First-principles data

Calculations on monoclinic HfZrTi2Si8 (Cm, #8) with DFT-PBEsol yield a mean density of states in a window of roughly ±0.4 eV centred on EF of 0.283 states/eV per atom. Calculations on a neutral Si-on-Ge antisite (site 1 of 2) in Si2CGe (P3m1) (32-atom cell) with MS2 yield a mean density of states in a window of roughly ±0.4 eV centred on EF of 0.138 states/eV per atom. Calculations on neutral interstitial Al in hcp Al (P63/mmc, #194) (72-atom cell) with DFT-PBEsol yield a mean density of states in a window of roughly ±0.4 eV centred on EF of 0.461 states/eV per atom. With r²SCAN+rVV10, we obtain for rhombohedral Hf8C5 (R-3m, #166) a mean density of states in a window of roughly ±0.4 eV centred on EF of 0.371 states/eV per atom. With DFT (r2SCAN), we obtain for substitutional Sb on the Se site (next to 2 Ta and 1 Zr) in a sheet of HfZrTaSe6 (1 in 18) a mean density of states in a window of roughly ±0.4 eV centred on EF of 0.272 states/eV per atom. Calculations on Ta4ZnSiC2 (P-6m2) with vdW-DF2 yield a mean density of states in a window of roughly ±0.4 eV centred on EF of 0.420 states/eV per atom. Calculations on a neutral Zn monovacancy (site 3 of 3) in hexagonal CdZn5 (P-6m2, #187) (24-atom cell) with DFT (LDA) yield a mean density of states in a window of roughly ±0.4 eV centred on EF of 0.256 states/eV per atom. With DFT-PBE, we obtain for a neutral H interstitial in tetragonal Nb5Te4 (I4/m, #87) (27-atom cell) a mean density of states in a window of roughly ±0.4 eV centred on EF of 0.600 states/eV per atom. Calculations on trigonal Ta3Mo3Al2C4 (P3m1, #156) with DFT-PBEsol yield a mean density of states in a window of roughly ±0.4 eV centred on EF of 0.426 states/eV per atom. With DFT-PBE, we obtain for a neutral Lu vacancy in LuTe2 (P4/nmm) (24-atom cell) (remark: doubtful) a mean density of states in a window of roughly ±0.4 eV centred on EF of 0.372 states/eV per atom. Calculations on hexagonal Ge5C (P-62m, #189) with DFT (LDA) yield a mean density of states in a window of roughly ±0.4 eV centred on EF of 0.050 states/eV per atom. Calculations on hexagonal Zr3O (P6322, #182) with DFT-PBEsol yield a mean density of states in a window of roughly ±0.4 eV centred on EF of 0.688 states/eV per atom.